DFT results

DFT-r2SCAN gives Mo2Ti2CN3 [R3m] a formation energy of -1.0 eV/atom.